DFT (PBEsol) run on SrPbZnReO6 (I-4, no. 82) finished: volume = 12 Å³/atom
hybrid DFT (HSE06) run on Tl2Se5 (C2/m) finished: lattice constant a = 10.65 Å, lattice constant b = 8.517 Å, lattice constant c = 4.940 Å, density = 6.573 g/cm³, mean distance to the nearest neighbour = 2.661 Å, β of the conventional cell = 115.0 °
HISS run on Au2Ag8In(001) (C2/m, no. 12), film 12.5 angstroms in thickness finished: density of states within about 0.2 eV of the Fermi level = 0.229 states/eV per atom
DFT-LDA run on Sc2Cr2CSi2 (C2/m, no. 12), neutral Cr antisite on the Sc site, 28-atom supercell, referenced to the pure elements (remark: doubtful: it includes the strain energy of another functional's geometry) finished: formation energy = 4.2 eV